Crystal; Space group; Case; Functional; Remark; Result
rhodium silver silicide Rh2AgSi; P4/mmm, no. 123; -; PBEsol; -; "electronic DOS in a window of about ±0.2 eV centered on the Fermi energy 0.463 states/eV per atom; average v_F 5.237 10⁵ m/s; Voigt–Reuss–Hill shear modulus 78.04 GPa; aggregate Young's modulus Y (VRH) 207.1 GPa; elastic tensor component C11 346.9 GPa; elastic tensor component C12 132.4 GPa"
palladium gold telluride Pd5Au2Te; I4/mmm, no. 139; (100) slab, film thickness 10.2 Å; TASK; -; electronic DOS in a window of about ±0.2 eV centered on the Fermi energy 0.637 states/eV per atom
L21 MnCu2Al(110) slab; -; film thickness 4.1 Å; r2SCAN; -; "electronic DOS in a window of about ±0.2 eV centered on the Fermi energy 0.490 states/eV per atom; largest local spin magnetic moment μ_spin 4.292 μ_B"
Fr2WBr6; Fm-3m; (111) surface, 12.3 Å film; PBEsol; -; electronic DOS in a window of about ±0.2 eV centered on the Fermi energy 1.363 states/eV per atom
LuVO3 perovskite(100) slab; -; film thickness 11.1 Å; PBEsol; -; "electronic DOS in a window of about ±0.2 eV centered on the Fermi energy 0.509 states/eV per atom; near-E_F spin polarization 100 %"
TiFe2Al5 intermetallic; I4/mmm, no. 139; -; LDA; -; "electronic DOS in a window of about ±0.2 eV centered on the Fermi energy 0.911 states/eV per atom; near-E_F spin polarization -72.25 %; largest local spin magnetic moment μ_spin 1.763 μ_B"
HfSnSe2Te2(100) slab; C2/m, no. 12; film thickness 18.6 Å; HSE06; -; electronic DOS in a window of about ±0.2 eV centered on the Fermi energy 0.266 states/eV per atom
hcp barium(10-10) slab; P63/mmc, no. 194; film thickness 15.0 Å; optB88-vdW; -; electronic DOS in a window of about ±0.2 eV centered on the Fermi energy 1.497 states/eV per atom
FeCo5 intermetallic; Cmmm, no. 65; (010) slab, film thickness 10.5 Å; PBEsol; -; "electronic DOS in a window of about ±0.2 eV centered on the Fermi energy 1.214 states/eV per atom; near-E_F spin polarization -65.75 %; largest local spin magnetic moment μ_spin 2.497 μ_B"
HfTa2Al2; -; (100) film, about 11 Å thick (on the ordered crystal's own axes); LDA; -; electronic DOS in a window of about ±0.2 eV centered on the Fermi energy 0.979 states/eV per atom
ScAuGa intermetallic; P63/mmc, no. 194; (11-20) slab, film thickness 6.6 Å; r2SCAN; doubtful; electronic DOS in a window of about ±0.2 eV centered on the Fermi energy 0.748 states/eV per atom
lanthanum yttrium phosphide LaY4P5; Immm, no. 71; (010) slab, film thickness 11.4 Å; optB88-vdW; -; electronic DOS in a window of about ±0.2 eV centered on the Fermi energy 0.074 states/eV per atom